Simulation summary

an extra Ga atom in amorphous TaB2, relaxed from the largest voids, mean over sites / PBEsol on r²SCAN geometries (remark: the same calculation in r2SCAN missed its lab check; a learned potential made the glass; an estimate, as the glass settled further at some sites; other atoms move most in some hops; single hops understate the barrier to diffusion) / solution energy at the transition state of the lowest-barrier hop (bulk Ga reference): 3.69 eV
single interstitial Li atom in a-Ti37Al27C36, relaxed from the largest voids, mean over sites / PBEsol on r²SCAN geometries (remark: the same calculation in r2SCAN missed its lab check; a learned potential made the glass; an estimate, as the glass settled further at some sites; single hops understate the barrier to diffusion) / solution energy at the transition state of the lowest-barrier hop (bulk Li reference): 1.19 eV